Computed values

With DFT-r2SCAN, we obtain for Ag4 Au5 Zn1 in P2/m, #10 (-0.5% uniaxial strain along [100]) a first-shell Ag bond distance (max.) of 3.088 Å.
With evGW0@r2SCAN, we obtain for ZrTeSe4 in C2/m (+1.5% biaxial strain in the (100) plane) a calculated band gap of 1.03 eV.
With rSCAN, we obtain for Pt5 Sb1 Sn1 in P4/mmm, #123 (at 3 GPa) an electronic density of states near the Fermi level (within about 0.2 eV) of 0.396 states/eV per atom.
With HSE06+BSE, we obtain for B2 O6 Pb1 Zr1 in R3̄, #148 an electron–hole binding energy of the lowest direct excitonic state of 0.632 eV, an EX (lowest bright state) of 4.968 eV and a BSE refractive index at 589 nm of 2.139.
Calculations on Ag1 Au2 Fr1 K2 P2 in C2/m, #12 with DFT-r2SCAN yield a ρ of 6.335 g cm⁻³, an average nearest-neighbor distance of 2.831 Å, an a of 10.47 Å, a cell parameter along the b axis of 6.325 Å, a c lattice constant of 7.609 Å and a lattice angle β of the conventional cell of 115.9 °.
Calculations on B3 Re1 U1 in P6₃/mmc, #194 (+2.4% uniaxial strain along [11-20], other dimensions held) with DFT-PBEsol (remark: without LO-TO splitting) yield a highest Γ-point phonon frequency of 928 cm⁻¹.
Calculations on Ba1 H4 O4 P2 in Ccce, #68 (+0.5% uniaxial strain along [001]) with r2SCAN+D3(BJ) yield a first-shell P bond distance (max.) of 1.512 Å.
Calculations on B4 Ca2 Ga1 In3 O14 in R3, #146 with SevenNet-0 (machine-learned potential) yield a lowest ω_opt(Γ) (< 0 if imaginary) of -53.35 cm⁻¹.
With SevenNet-0+D3(BJ) (machine-learned potential), we obtain for Al3 As7 Ga4 in P1, #1 an aggregate shear-wave velocity VS of 2.548 km s⁻¹ and a Debye temperature derived from elastic moduli of 299.0 K.
With DFT-HSE06, we obtain for Cd1 Pb1 Se2 in P3m1, #156 an atomic volume of 33.7 Å³/atom.
With r2SCAN-L, we obtain for Ta5V3 in P4/mmm an electronic density of states near the Fermi level (within about 0.2 eV) of 1.651 states/eV per atom.
With DFT-PBEsol, we obtain for Au1 Ga6 Sr1 in P4/mmm, #123 a calculated band gap of 0.00 eV.
Calculations on Ba3 Hf1 O9 Ti2 in Amm2, #38 (-0.75% biaxial strain in the (010) plane) with PET-OMat-S (machine-learned potential) yield an atomic volume of 13.9 Å³/atom.
With DFT-HSE06, we obtain for Co2 Nb1 Ta3 W2 in Pmm2, #25 (remark: doubtful: a missing or small moment may come from starting with too little spin, or none) an electronic density of states near the Fermi level (within about 0.2 eV) of 0.531 states/eV per atom.
With rVV10, we obtain for Fe2 Ni9 Sn1 in P4/mmm, #123 a total magnetic moment per atom of 0.86 μB/atom.
With DFT-PBEsol, we obtain for Ag4 Co1 in Ibam, #72 (+0.75% uniaxial strain along [100]) a first-shell Ag bond distance (max.) of 3.273 Å and an average Poisson strain of -0.297 %.
Calculations on Al5 La1 Mn2 in I4/mmm, #139 with PET-OMat-S (machine-learned potential) yield an atomic volume of 17.6 Å³/atom.
With DFT-PBEsol, we obtain for ZnO2 in Pa-3 (+3% uniaxial strain along [111]) an energy relative to the unstrained structure of 4.649 meV/atom and a uniaxial stress (+ tensile, − compressive) of 5.533 GPa.
With DFT-PBEsol, we obtain for As4 In7 P2 Sb1 in R3m, #160 a calculated band gap of 0.00 eV.
With DFT-r2SCAN, we obtain for Fe1 Mg4 Ni4 Ru3 Ti4 in P4̄3m, #215 a formation energy from the elements of -0.29 eV atom⁻¹.
Calculations on Ag1 Au1 K2 P2 Rb2 in Pm, #6 (-0.75% biaxial strain in the (010) plane) with DFT-r2SCAN yield an atomic volume of 29.4 Å³/atom.
With mTASK, we obtain for matlockite-type bismuth oxybromide (-4.5% biaxial strain in the (001) plane) an effective mass of electrons of 0.39 m₀.
With DFT-r2SCAN, we obtain for Mn2 Mo1 N1 in P6̄m2, #187 a formation energy from the elements of -0.01 eV atom⁻¹.
With DFT-PBEsol, we obtain for Co4 Pd1 Pt3 in P6̄m2, #187 an atomic volume of 13.0 Å³/atom.
Calculations on B1 Ga1 N2 in P3m1, #156 with DFT-PBEsol yield an effective mass of electrons of 0.38 m₀.
With SevenNet-l3i5 (machine-learned potential), we obtain for Co5 Mo2 Ru1 in Amm2, #38 a formation energy from the elements of -0.07 eV atom⁻¹.
With DFT-PBEsol, we obtain for BaNi3 in R-3m a lowest ω_opt(Γ) (< 0 if imaginary) of 47.79 cm⁻¹.
Calculations on Ga4 Ge1 S1 Te6 in P3̄m1, #164 with DFT-HSE06 yield a calculated band gap of 0.00 eV.
With DFT-r2SCAN, we obtain for Ge1 Ni1 V1 in P6̄2m, #189 a total magnetic moment per atom of 0.57 μB/atom.
Calculations on Sn4Ge10SiC in P1 (-0.75% biaxial strain in the (001) plane) with GFN1-xTB (tight binding) yield an atomic volume of 23.5 Å³/atom.
Calculations on RhAs in P63/mmc with LDA (VWN) yield a calculated band gap of 0.00 eV. As measured, RhAs (B31, Pnma) has a band gap of 0 eV (a metal, no gap).
Calculations on Cr1 F6 V1 in R3̄, #148 with DFT-PBEsol yield an atomic volume of 11.9 Å³/atom.